{"formula": "Ga2Al2GeO8", "sg": "C2/m", "xc": "r2SCAN", "lowest optical phonon at the zone centre (negative if imaginary) [cm⁻¹]": 158.3, "mean electronic relative permittivity": 3.298, "long-wavelength refractive index (mean over directions)": 1.816}